Simulation summary

OsRe2C (space group #187) | r2SCAN meta-GGA | modulus of rigidity (G) 271 GPa | tensile modulus 671 GPa
GdPS (space group #62) | DFT (PBE) | modulus of rigidity (G) 56 GPa | tensile modulus 136 GPa
CoNb4P (space group #124) | r2SCAN meta-GGA | modulus of rigidity (G) 109 GPa | tensile modulus 278 GPa
L12 Pt3Lu | r2SCAN meta-GGA | modulus of rigidity (G) 86 GPa | tensile modulus 226 GPa
alpha-AlLiSi2O6 | DFT (PBE) | modulus of rigidity (G) 74.2 GPa | tensile modulus 187 GPa; vs expt.: shear modulus 72 GPa (spodumene, single crystal, 298 K, isotropic average); AlLiSi2O6 (keatite type, P41212): Young's modulus 118 GPa (ceramic)
VMn2Sb3 (space group R-3c) | r2SCAN meta-GGA | modulus of rigidity (G) 32 GPa | tensile modulus 82 GPa
BeNiV (space group #62) | r2SCAN meta-GGA | modulus of rigidity (G) 96 GPa | tensile modulus 248 GPa
AgSbCl (space group #164) | r2SCAN+rVV10 | modulus of rigidity (G) 6 GPa | tensile modulus 18 GPa
LuTaO4 (lutetium tantalate) (space group #141) | r2SCAN meta-GGA | modulus of rigidity (G) 33 GPa | tensile modulus 92 GPa
Nb3LiBr4 (space group #2) | r2SCAN meta-GGA | modulus of rigidity (G) 12.5 GPa | tensile modulus 33 GPa
Bi2Au3NaRb2 (space group #10) | r2SCAN+rVV10 | modulus of rigidity (G) 10.2 GPa | tensile modulus 26.7 GPa
cubic cesium germanium bromide | r2SCAN+rVV10 | modulus of rigidity (G) 16 GPa | tensile modulus 41 GPa
h-RuHfP | r2SCAN meta-GGA | modulus of rigidity (G) 100.1 GPa | tensile modulus 263 GPa
CsTl2Cl6 (space group F-43m) | r2SCAN meta-GGA | modulus of rigidity (G) 1 GPa | tensile modulus 3 GPa
Hg2Pt3O8 (space group C2/m) | r2SCAN meta-GGA | modulus of rigidity (G) 36 GPa | tensile modulus 99 GPa
BiIrGd (space group #62) | r2SCAN meta-GGA | modulus of rigidity (G) 34 GPa | tensile modulus 92 GPa